DFT results

According to HSE06@PBE, monoclinic GaAlIn2N4 in Pm, No. 6 has a calculated electronic band gap of 1.95 eV.
According to PW91, Pt3Si2 in Cmcm (remark: doubtful: it includes the strain energy of another functional's geometry) has a ΔEf of -0.62 eV per atom.
At the HSE06@PBE level, a nanosheet of GaIn4AlTe3Se3 (remark: doubtful) shows an electron affinity of 3.68 eV.
At the PBEsol level, the (0 1 0) facet of rhombohedral Sn4GeS3Te2 in R3m, No. 160 (d_slab = 8.3 Å) shows an average nearest-neighbor distance of 2.669 Å, a slab thickness d between the centres of the outermost atoms of 6.798 Å and a smallest interatomic separation of 2.398 Å.
At the PBE level, the (1 1 0) facet of tetragonal Al2CuCo in P4/mmm, No. 123 (d_slab = 6.1 Å) (remark: doubtful: it includes the strain energy of another functional's geometry) shows a surface energy of 1.52 J/m².
According to PET-MAD-S 1.6 (machine-learned potential), the (11-20) facet of rhombohedral Al4InP2As3 in R3m, No. 160 (d_slab = 8.0 Å) has a surface energy of 0.77 J/m².
According to PBEsol, cubic Na2S has an a-axis length of 6.501 Å. In the lab, it shows a = 6.539 Å (antifluorite).
At the PBE level, the (1 0 0) facet of monoclinic Ni3Pt2Co in C2/m, No. 12 (d_slab = 19.2 Å) shows a surface energy of 1.34 J/m².
At the PBE+D3(BJ) level, a neutral Al-on-P antisite in AlBNP in R3m (28-atom cell) shows a mean outward displacement of first-shell atoms from the defect site of 0.139 Å and a maximum atomic displacement in the host lattice of 0.154 Å.
At the PBE level, a neutral Sn vacancy defect (Vac_{Sn}) in orthorhombic SnGeO4 in Cmmm, No. 65 (periodic cell with 24 atoms) (remark: doubtful) shows a total magnetic moment per cell of 3.969 μ_B.
According to PBEsol, neutral antisite Ge on the Si sublattice (Ge_{Si}) in tetragonal Ge2SiC in P-4m2, No. 115 (periodic cell with 32 atoms) has a DOS near EF (about ±0.4 eV) of 0.097 states/eV per atom.
According to PBEsol, the (1 1 0) facet of tetragonal MoGeSi in I4mm, No. 107 (d_slab = 6.9 Å) has an average nearest-neighbor distance of 2.564 Å, a slab thickness d between the centres of the outermost atoms of 4.838 Å and a smallest interatomic separation of 2.510 Å.
According to rev-vdW-DF2, a sheet of 1T-PtSe2 in P-3m1 (1 layer) has an electron affinity of 4.43 eV.
According to PBEsol, neutral antisite Si on the W sublattice (Si_{W}) in orthorhombic MoW2Si6 in Fmmm, No. 69 (periodic cell with 27 atoms) has a DOS near EF (about ±0.4 eV) of 0.240 states/eV per atom.
According to PBEsol, the (010) surface of Lu2Se3 in Immm (5.5 Å film) has a surface energy of 0.41 J/m².
According to PET-OMat-S (machine-learned potential), monoclinic InSn2SbSe5 in Cm, No. 8 has a mixing energy relative to Sn2Sb2Se5 and Sn2In2Se5 in the Cm structure of 4.051 meV per atom.
At the PBEsol level, rhombohedral NbTaLi2O6 in R-3, No. 148 shows a bulk modulus B of 149 GPa.
At the PBE level, the (001) surface of Na2LiNi3O6 in P-1 (6.2 Å film) (remark: doubtful: it includes the strain energy of another functional's geometry) shows a surface energy of 0.44 J/m².
At the MACE-MPA-0 (machine-learned potential) level, the (010) surface of HfWO4 in Cmmm (13.9 Å film) shows a surface energy of 0.96 J/m².
According to PBE, a Cl dopant on a S site (Cl_{S}) in hexagonal WS2 in P63/mmc, No. 194 (1 out of 16) (remark: doubtful: it includes the strain energy of another functional's geometry) has an energy of substitution of 1.66 eV.
At the PBE level, a neutral Rb interstitial in RbLuOS in R3m (28-atom cell) shows a maximum atomic displacement in the host lattice of 0.703 Å.
According to WC, a W dopant on a Mo site (W_{Mo}) in cubic Mo4ZrHf in F-43m, No. 216 (6.25% W doping) has a DOS near EF (about ±0.4 eV) of 0.584 states/eV per atom.
According to PBEsol, a nanosheet of WSeTe (remark: doubtful) has an electron affinity of 3.86 eV.
According to PET-OMat-S (machine-learned potential), the (1 1 0) facet of monoclinic PbSi5 in C2/m, No. 12 (d_slab = 3.9 Å) has a surface energy of 0.70 J/m².